- Zr3CN in R3c, no. 161: DFT-LDA bulk modulus 207 GPa
- CuAu-ordered Ga2PAs: PBEsol+D3(BJ)+SOC hole mass (harmonic mean over directions) 0.174 m_e
- BaCO3 in P63/mmc, no. 194: PBE0 theoretical smallest direct gap 6.778 eV
- AlIn6As7 in I-4m2, no. 119: PBE+D3 (remark: doubtful: it includes the strain energy of another functional's geometry) formation energy -0.3 eV/atom
- Sr2GaTaO6 in I4/m, +0.5% biaxial strain in the (001) plane: mBJ (remark: doubtful) hole mass (harmonic mean over directions) 1.706 m_e
- PbIn2P2 in Cmcm, no. 63: GGA-PBEsol (remark: doubtful) density of states within about 0.2 eV of the Fermi level 0.302 states/eV per atom
- Pd5CoFe6 in P4/mmm, no. 123: GGA-PBEsol volume 13 Å³/atom
- La2YAlO6 in P-6m2, on the lattice of La2ScAlO6: GGA-PBE (remark: doubtful) mean electron effective mass 0.78 m_e
- CuIr in P4/mmm, no. 123: MACE-MPA-0 (machine-learned potential) formation energy 0.3 eV/atom
- Sn3SO6, isolated sheet, in the unit cell of Pb3SO6: GGA-PBEsol ionization energy 5.8 eV
- Ru2GdLuC4 in Pmma, no. 51: PBE+U largest spin moment on one atom 6.880 μB
- NbSbCl in P3m1, no. 156: vdW-DF2 theoretical band gap 0.0 eV